First-principles data

r²SCAN ΔSCF on r²SCAN+rVV10 geometries predicts that a C atom (in C9H17HfN2O3; bonded to 3 H and N; one of 4 alike) of the adsorbed product of the step O-Hf(C5H5)(NMe2)2* + O3 → O-Hf(NMe2)2(C5H5O3)* (earlier: HfCp(NMe2)3 binds at O-H and loses NMe2 as HNMe2) on α-cristobalite SiO2(101) surface with 4.9 single silanol groups per nm² (areal coverage of 0.61 per square nanometer) (remark: not checked against measurements; the product may have lower forms) has a core-level C 1s binding-energy shift (relative to C bonded to 3 H and N in gaseous HfCp(NMe2)3) of 0.31 eV, an initial-state part of the C 1s shift (relative to C bonded to 3 H and N in gaseous HfCp(NMe2)3) of 0.89 eV and a final-state (screening) part of the C 1s shift (relative to C bonded to 3 H and N in gaseous HfCp(NMe2)3) of -0.58 eV.